{"compound": "Pm-3m TbZn(100) on R-3m BaTiF6(11-20)", "method": "r²SCAN+rVV10", "remark": "this method failed a lab check: work of separation", "work of separation [J/m²]": 1.71}
{"compound": "AgTcO4 (001) covered by Rh (100)", "method": "r²SCAN+rVV10", "remark": "this method failed a lab check: work of separation", "work of separation [J/m²]": 1.58}
{"compound": "R-3m Ca2AsI(10-14) on F-43m GaN(100)", "method": "r²SCAN+rVV10", "work of separation [J/m²]": 1.90, "shortest distance across [Å]": 2.27, "interface dipole [eV]": 0.509}
{"compound": "HfSe3/WSeTe van der Waals heterostructure", "method": "HSE06 with r²SCAN's spin-orbit shift", "remark": "unreliable, as it has next to no gap", "computed lower sheet's gap [eV]": 1.49, "computed upper sheet's gap [eV]": 1.05}
{"compound": "intermetallic Fe2Ni3", "space_group": "C2/m, #12", "method": "r2SCAN meta-GGA", "work of adhesion to MgO(001) by r2SCAN [J/m²]": 0.70, "energy of the interface with MgO(001) by r2SCAN [J/m²]": 2.54, "wetting ratio with MgO(001) by r2SCAN": 0.16}
{"compound": "double perovskite Ba2YSbO6", "space_group": "Fm-3m", "method": "r2SCAN meta-GGA", "density [g/cm³]": 6.44, "energy above competing phases [meV/atom]": -110, "cohesive energy [eV/atom]": 5.73}
{"compound": "Ca3VN3 (001) covered by Ag (111), fit 2", "method": "r²SCAN+rVV10", "remark": "this method failed a lab check: work of separation", "work of separation [J/m²]": 1.47}
{"compound": "Cu3NbS4 (110) on top of Si (110), fit 2", "method": "r²SCAN+rVV10 with HSE06 band edges", "valence offset (film less substrate) [eV]": -0.905, "conduction offset (film less substrate) [eV]": 0.557}
{"compound": "F-43m ZnTe(110) on I41/amd ZrSiO4(100)", "method": "r²SCAN+rVV10", "work of separation [J/m²]": 0.655, "shortest distance across [Å]": 2.07, "interface dipole [eV]": 0.0918}
{"compound": "GaF3 (01-12) on top of InTaO4 (010)", "method": "r²SCAN+rVV10 with HSE06 band edges", "valence offset (film less substrate) [eV]": -2.62, "conduction offset (film less substrate) [eV]": -0.216}
{"compound": "InTaO4 (010) on top of PtF4 (010)", "method": "r²SCAN+rVV10 with HSE06 band edges", "valence offset (film less substrate) [eV]": 1.41, "conduction offset (film less substrate) [eV]": 3.47}
{"compound": "rock-salt TiN", "method": "DFT (PBEsol)", "density [g/cm³]": 5.53, "energy above competing phases [meV/atom]": -76, "states at Fermi level [per eV per atom]": 0.40, "experimental value": "density 5.4 g/cm³ (cubic, 293 K)"}
{"compound": "PbZrO3 (100) on top of BaO (100)", "method": "r²SCAN+rVV10 with HSE06 band edges", "valence offset (film less substrate) [eV]": -0.193, "conduction offset (film less substrate) [eV]": 0.114}
{"compound": "P63/mmc BN(0001) on I-42m Cu2CdSnTe4(001)", "method": "r²SCAN+rVV10", "work of separation [J/m²]": 0.283, "shortest distance across [Å]": 3.24, "interface dipole [eV]": -0.309}
{"compound": "InSe (0001) [P-6m2] covered by CuBS2 (110)", "method": "r²SCAN+rVV10", "work of separation [J/m²]": 0.244, "shortest distance across [Å]": 3.36, "interface dipole [eV]": -0.0362}
{"compound": "RuO2 (110) covered by TiN (100), fit 2", "method": "r²SCAN+rVV10", "work of separation [J/m²]": 2.32, "shortest distance across [Å]": 1.84, "contact potential [eV]": -2.68}
{"compound": "scandium titanium nitride (ScTi4N5)", "space_group": "C2/m, #12", "method": "r2SCAN meta-GGA", "density [g/cm³]": 5.19, "energy above competing phases [meV/atom]": 6, "cohesive energy [eV/atom]": 6.66, "states at Fermi level [per eV per atom]": 0.35}
{"compound": "Ba2Bi2O5 (011) covered by K (100)", "method": "r²SCAN+rVV10", "remark": "this method failed a lab check: work of separation", "work of separation [J/m²]": 0.561}
{"compound": "NaCl (100) on top of BaMoO4 (001)", "method": "r²SCAN+rVV10 with HSE06 band edges", "valence offset (film less substrate) [eV]": 0.173, "conduction offset (film less substrate) [eV]": 1.33}
{"compound": "Ta2Ni (101) covered by Au (111), fit 2", "method": "r²SCAN+rVV10", "work of separation [J/m²]": 3.94, "shortest distance across [Å]": 2.46, "contact potential [eV]": 0.952}
{"compound": "P-1 HfZrO4(001) [baddeleyite (001)] on P-31m CaSb2O6(10-12)", "method": "r²SCAN+rVV10 with HSE06 band edges", "valence offset (film less substrate) [eV]": 0.966, "conduction offset (film less substrate) [eV]": 1.53}
{"compound": "MgS/In0.6875Ga0.3125As0.1875P0.8125 heterostructure, coherently strained to (110)-oriented GaAs", "method": "HSE06 + spin-orbit coupling", "hole barrier from the first layer into the second [eV]": -2.40, "computed first layer's gap [eV]": 4.53, "computed second layer's gap [eV]": 1.46}
{"compound": "Fm-3m PbTe(100) on Fm-3m PbF2(110)", "method": "r²SCAN+rVV10 with HSE06 band edges", "valence offset (film less substrate) [eV]": 3.02, "conduction offset (film less substrate) [eV]": -2.02}
{"compound": "Ta2O5 (100) covered by InBO3 (10-11)", "method": "r²SCAN+rVV10", "work of separation [J/m²]": 1.09, "shortest distance across [Å]": 2.15, "interface dipole [eV]": -0.389}
{"compound": "Pm-3m Ni3Si(100) on Pbcn MgNb2O6(010), fit 2", "method": "r²SCAN+rVV10", "shortest distance across [Å]": 1.87, "interface dipole [eV]": 0.418}
{"compound": "Au (111) covered by Ir3Si4 (100)", "method": "r²SCAN+rVV10", "work of separation [J/m²]": 2.40, "shortest distance across [Å]": 2.39, "contact potential [eV]": -0.542}
{"compound": "actinium nickel silicide (AcNi5Si3)", "space_group": "Cmcm, #63", "method": "r2SCAN meta-GGA", "shear modulus [GPa]": 72, "Young's modulus [GPa]": 186}
{"compound": "AuSn4 (001) covered by monoclinic MoO2 (010)", "method": "r²SCAN+rVV10", "work of separation [J/m²]": 0.645, "shortest distance across [Å]": 2.06, "contact potential [eV]": 1.67}
{"compound": "calcium indium oxide (Ca6In2O)", "space_group": "Fm-3m, #225", "method": "r2SCAN meta-GGA", "bulk modulus [GPa]": 37}
{"compound": "Cc Ga2Se3(010) on I-42d CuGaS2(110)", "method": "r²SCAN+rVV10", "work of separation [J/m²]": 1.26, "shortest distance across [Å]": 2.27, "interface dipole [eV]": -0.694}
{"compound": "cubic CdS (111)A covered by Hf (0001)", "method": "r²SCAN+rVV10 with HSE06 band edges", "remark": "this method failed a lab check: a barrier's change between two metals on one substrate", "electron barrier [eV]": -0.312, "hole barrier [eV]": 2.42}
{"compound": "Fm-3m ScAs(100) on Fm-3m ZrN(100)", "method": "r²SCAN+rVV10", "work of separation [J/m²]": 1.24, "shortest distance across [Å]": 2.58, "contact potential [eV]": 2.15}